| Formula | Case | Functional | Remark | Equilibrium defect charge state for EF at the monoclinic HfO2 VBM [e] | Stable charge state at EF = E_CBM of monoclinic HfO2 [e] |
|---|---|---|---|---|---|
| interstitial O near the interface of monoclinic HfO2(001) on amorphous SiO2 | 0.3 Å into the monoclinic HfO2 from interface 2, bonded to 2 Si at charge +2, bonded to 2 Si at charge -2 | HSE06 | one site in one model; shallow levels aren't counted; the defect moves or rebonds away from this site; its depth differs with its charge | 2 | -2 |